Calculations on an O atom (bonded to 1 In, 1 Ga and 1 Zn; 2.87 Å from the defect) at an O vacancy (charge +2; the missing O was bonded to 1 In, 1 Ga and 2 Zn; nearest metals Zn at 2.1 Å, Zn at 2.3 Å, In at 2.5 Å, Zn at 3.0 Å and Ga at 3.1 Å) in amorphous InGaZnO4 (cooled at 3 K/ps) with DFT-r2SCAN (remark: such values missed their lab check; a learned potential made the glass; includes a lasting rearrangement of the glass) yield a ¹⁷O C_Q of 4.82 MHz and an electric field gradient asymmetry parameter of 0.84.